First-principles data

* Cu2NiSn3S8 [R-3m], j: 0.5, double counting: fixed, kelvin: 600: PBEsol+DMFT at 600 K with J = 0.5 eV and a fixed double counting, paramagnetic paramagnet's largest lasting local moment along one axis by DMFT 0.9 μB, largest instantaneous local moment along one axis by DMFT 1.20 μB
* iron chloride FeCl$_2$ [C2/m, monoclinic], double counting: following, kelvin: 600: PBEsol+DMFT at 600 K, paramagnetic paramagnet's largest lasting local moment along one axis by DMFT 3.9 μB, largest instantaneous local moment along one axis by DMFT 3.89 μB
* MnSeO3 [R-3], double counting: following, kelvin: 600: PBEsol+DMFT at 600 K, paramagnetic paramagnet's largest lasting local moment along one axis by DMFT 4.8 μB, largest instantaneous local moment along one axis by DMFT 4.85 μB
* SrCrTeO$_6$ [C2, monoclinic], double counting: fixed, kelvin: 600: PBEsol+DMFT at 600 K with a fixed double counting, paramagnetic paramagnet's largest lasting local moment along one axis by DMFT 2.0 μB, largest instantaneous local moment along one axis by DMFT 2.36 μB
* Cu$_2$O(SO$_4$) [C2/m, monoclinic], double counting: following, kelvin: 600: PBEsol+DMFT at 600 K, paramagnetic paramagnet's largest lasting local moment along one axis by DMFT 0.9 μB, largest instantaneous local moment along one axis by DMFT 0.96 μB
* FeS$_2$O$_6$F$_2$ [P1, triclinic], double counting: following, kelvin: 600: PBEsol+DMFT at 600 K, paramagnetic paramagnet's largest lasting local moment along one axis by DMFT 3.9 μB, largest instantaneous local moment along one axis by DMFT 3.90 μB
* lithium manganese ruthenium bromide LiMnRuBr$_6$ [P312, trigonal]: PBEsol+DMFT at 600 K, paramagnetic paramagnet's largest lasting local moment along one axis by DMFT 4.8 μB, gap of the paramagnet by DMFT 0.6 eV
* rubidium manganese chloride Rb$_2$MnCl$_5$ [P4/mmm, tetragonal], double counting: following, kelvin: 600: PBEsol+DMFT at 600 K, paramagnetic paramagnet's largest lasting local moment along one axis by DMFT 4.1 μB
* AlCrO3 [R-3], double counting: following, kelvin: 1200: PBEsol+DMFT at 1200 K, paramagnetic paramagnet's largest lasting local moment along one axis by DMFT 2.9 μB, largest instantaneous local moment along one axis by DMFT 3.07 μB
* manganese titanium iodide MnTi$_2$I$_6$ [P$\bar{3}$1m, trigonal], double counting: following, kelvin: 600: PBEsol+DMFT at 600 K, paramagnetic paramagnet's largest lasting local moment along one axis by DMFT 4.9 μB, largest instantaneous local moment along one axis by DMFT 4.88 μB
* chromium titanium oxide CrTiO$_3$ [Cc, monoclinic], double counting: following, kelvin: 600: PBEsol+DMFT at 600 K, paramagnetic paramagnet's largest lasting local moment along one axis by DMFT 2.9 μB, largest instantaneous local moment along one axis by DMFT 3.02 μB
* vanadium chloride VCl$_4$ [P2/m, monoclinic], double counting: following, kelvin: 600: PBEsol+DMFT at 600 K, paramagnetic paramagnet's largest lasting local moment along one axis by DMFT 1.1 μB